TASK on r²SCAN geometries predicts that Zn2SnO4 (P4122) with Ta replacing 12.5% of the Zn atoms, i.e. 3.1×10²¹ Ta atoms per cm³ (periodic array of neutral dopants, site beside 6 O, at the undoped r2SCAN lattice, site symmetry 1, no spin-orbit coupling) (remark: not checked against measurements; its carriers are neither clearly free nor bound) has a net magnetic moment per dopant of 1 Bohr magnetons, a Ta local moment of 0.74 Bohr magnetons and a contribution of Ta's neighbours to the magnetic moment of -0.01 Bohr magnetons.
r²SCAN on r²SCAN+rVV10 geometries gives 2H-WS2 (P63/mmc) substitutionally doped with fluorine to 7.7×10²⁰ cm⁻³ (2.08% of the sulfur sites) (bulk layered crystal, periodic array of neutral dopants, at the undoped r2SCAN+rVV10 lattice, site symmetry m, no spin-orbit coupling) (remark: not checked against measurements; another form is close in energy, and other methods may prefer it) a net magnetic moment per dopant of 1 Bohr magnetons, a F local moment of 0.05 Bohr magnetons and a contribution of F's neighbours to the magnetic moment of 0.68 Bohr magnetons.